Task: estimate the PBE result for the (010) surface of Fe3Co (space group Cmmm) (5.9 Å film).
Answer: net spin moment 2.38 μB/atom

Q: What does r2SCAN give for a (110) slab of iron monoaluminide (FeAl) (≈8-Å-thick layer)?
A: The net spin moment is 1.07 μB/atom.